formula  space group  theory  result
MoPt3  I4/mmm  r²SCAN  volume per atom 15.2 Å3/atom
Ca2CeTaN4  P2/m, monoclinic  r²SCAN  formation energy -1.46 eV/atom
NaUO3  R3c, rhombohedral  r2SCAN+U  calculated minimum vertical gap between the valence and conduction bands 2.47 eV; calculated E_gap with SO coupling 2.05 eV
YHf4S8  R-3m, rhombohedral  r²SCAN  ω_p 3.65 eV; rms Fermi velocity ⟨v_F²⟩^(1/2) 6.47 ×10⁵ m/s; resistivity–mean free path product (ρλ) 24.5 ×10⁻¹⁶ Ω m²; lowest Drude plasma frequency 2.11 eV; largest principal value of ω_p 4.21 eV; resistivity scaling figure of merit ρλ for the best axis 18.3 ×10⁻¹⁶ Ω m²
Sc2GaC MAX phase  -  r²SCAN  distance between the nearest scandium and carbon atoms 2.27 Å; distance between the nearest scandium and gallium atoms 3.08 Å
CaZnGeO4  Cmcm, orthorhombic  HSE  calculated band gap 4.23 eV
BiSb  Pmma  r2SCAN+rVV10  hyperbolic window width 0.29 eV; mean ε2 over 800–2500 nm (interband only, no Drude term) 70
PdCu6  R-3m, rhombohedral  r²SCAN  electronic DOS at the Fermi energy 0.29 per eV per atom